Simulation summary

formula  theory  energy of formation [eV per atom]
NaCl-type MgC  r2SCAN  1.27